First-principles data

An O atom (in a molecule with no bond to the surface; bonded to C and Si; one of 3 alike) of intact adsorbed Si(nPr)(OMe)3 on α-cristobalite SiO2(101) surface with 2.4 OSi(CH3)3 and 2.4 OH groups per nm² (areal coverage of 0.61 per square nanometer) was studied in r2SCAN ΔSCF on r2SCAN+rVV10 geometries (remark: not checked against measurements; one of several forms of this termination), where its core-level O 1s binding-energy shift (relative to O bonded to C and Si in gaseous Si(nPr)(OMe)3) equals -0.41 eV, its initial-state part of the O 1s shift (relative to O bonded to C and Si in gaseous Si(nPr)(OMe)3) equals 0.41 eV and its final-state (screening) part of the O 1s shift (relative to O bonded to C and Si in gaseous Si(nPr)(OMe)3) equals -0.82 eV.